Calculated properties

Task: estimate the r2SCAN meta-GGA result for a sheet of rhombohedral Sn2HfSiO6 (R3, rhombohedral) (3L) (remark: doubtful).
Answer: electron affinity 2.4 eV